DFT results

## Mg2N2Sr (P-3m1), (11-20) facet, 5.5 Å thick layer
PBE+D3(BJ) results
remark: doubtful: it includes the strain energy of another functional's geometry
surface energy: 1.91 J m⁻²